DFT results

We ran r2SCAN+SOC on BiInS4Zn [Imma, #74] and found that its spin-splitting energy ΔE (VB) is 0.00 meV, its valence-band spin-splitting strength αv is 0.00 eV Å, its conduction-band spin splitting is 0.00 meV and its conduction-band spin-splitting coefficient α is 0.00 eV Å.
When Br4RaRb2 [I-42d, #122] is calculated with r2SCAN+rVV10, the ⟨q_Bader⟩(Rb) is 0.84 e, the ⟨q_Bader⟩(Ra) is 1.60 e and the ⟨q_Bader⟩(Br) is -0.82 e.
We ran r2SCAN on CdF6Sn [R-3, #148] and found that its electron effective mass is 0.54 mₑ.
When FeRh3Zr8 [C222, #21] is calculated with r2SCAN, the principal EFG component Vzz at the Fe site is 1.11 ×10²¹ V/m² and the Fe-site field-gradient asymmetry parameter is 0.74.
When C6H16N6NiS2 [P-1, #2] is calculated with r2SCAN+rVV10, the me* at 9° from [1−10] is 0.98 mₑ, the me* at 15° from [01−1] is 2.4 mₑ and the me* at 22° from [111] is 37 mₑ.
When Sc8FeGa2 [C2/m] is calculated with r2SCAN, the 46 component of the elastic stiffness tensor in Voigt notation is 3.7 GPa.
We ran r2SCAN on Ho2Cr2C3 [C2/m] and found that its ⟨q_Bader⟩(Ho) is 1.64 e, its ⟨q_Bader⟩(Cr) is 0.98 e and its ⟨q_Bader⟩(C) is -1.74 e.
When In2NiO6Ti [R3, #146] is calculated with r2SCAN+U, the formation energy from the elements is -2.16 eV/atom.
We ran r2SCAN on Mn2NbV [P4/mmm, #123] and found that its C_abs/V of a small sphere in water (400–700 nm) is 10 μm²/μm³ and its C_abs/V of a small sphere in water (700–1350 nm) is 6.5 μm²/μm³.
When AcBaCrO4 [I4mm, #107] is calculated with r2SCAN, the TN is 117 K, the TMF is 281 K, the paramagnetic Curie–Weiss temperature is -289 K, the bandwidth of the spin-wave dispersion is 49 meV and the maximum magnon velocity is 21 km/s.
We ran r2SCAN on Pd9ScTe2 [P4/mmm, #123] and found that its ρλ along the worst axis is 33.2 ×10⁻¹⁶ Ω m².
We ran r2SCAN on Al2Cu3Pt4 [P-3m1, #164] and found that its C_abs/V of a small sphere in water (400–700 nm) is 23 μm²/μm³ and its C_abs/V of a small sphere in water (700–1350 nm) is 4.4 μm²/μm³.
We ran r2SCAN+rVV10 on C9H18S2Te [P21] and found that its 5p-projected electron count per Te site in the occupied bands is 3.9, its centre of gravity of the occupied Te 5p states with respect to the top of the valence band is -1.67 eV, its 3p-projected electron count per S site in the occupied bands is 4.2 and its centre of gravity of the occupied S 3p states with respect to the top of the valence band is -3.04 eV.
We ran r2SCAN on LiP6Zr5 [C2/m, #12] and found that its imaginary dielectric function ε2 (interband only) at 3 eV is 14 and its imaginary dielectric function ε2 (interband only) at 5 eV is 9.9.
We ran r2SCAN+rVV10 on K2S2SeSi [C2/m, #12] and found that its calculated band gap Eg is 2.72 eV.
We ran r2SCAN on Al4Ir2Mn [R-3m, #166] and found that its magnetization is 0.37 T and its electron spin polarisation at εF is -29 %.
We ran r2SCAN+U shifted to the HSE06 gap on In2AlVO6 [R3] and found that its static refractive index n(0) is 2.01, its clamped-ion dielectric permittivity ε(∞) is 4.03, its optical constant n at 589 nm is 2.05, its optical birefringence (λ → ∞) is 0.070, its birefringence at 589 nm is 0.079 and its energy at which direct absorption first reaches 1 per micrometre is 2.97 eV.
We ran HSE06 on AsO5PuRb [C2/c, #15] and found that its calculated band gap Eg is 2.72 eV.
When Br2ClU (phase not stated) is measured, the formation enthalpy is -750.6 kJ/mol, or -1.945 eV/atom (single crystal, 298.15 K, solution calorimetry). When Br2ClU [Cmcm, #63] is calculated with r2SCAN+rVV10, the formation energy from the elements is -1.96 eV/atom.
We ran r2SCAN on C2MoZr [R-3m, #166] and found that its atomic volume is 11.5 Å³/atom.
When maricite-type AgMnO4V is calculated with r2SCAN+U, the ΔE to next VB (same spin) is 0.00 eV.
We ran r2SCAN on AgGa(SeO4)2 [P-3] and found that its splitting of the top two valence bands is 0.00 eV.
When AgCaPtSr [Amm2, #38] is calculated with r2SCAN, the modulus of rigidity (G) is 21.9 GPa, the Young's modulus is 57.0 GPa, the Poisson ratio is 0.30, the density ρ is 6.75 g/cm^3, the K is 47.2 GPa and the universal anisotropy is 0.32.
When InPd2Sr [Pmma, #51] is calculated with r2SCAN, the imaginary dielectric function ε2 (interband only) at 0.5 eV is 32, the imaginary dielectric function ε2 (interband only) at 0.75 eV is 37, the imaginary dielectric function ε2 (interband only) at 1 eV is 31, the imaginary dielectric function ε2 (interband only) at 1.25 eV is 25, the imaginary dielectric function ε2 (interband only) at 1.5 eV is 22 and the imaginary dielectric function ε2 (interband only) at 2 eV is 14.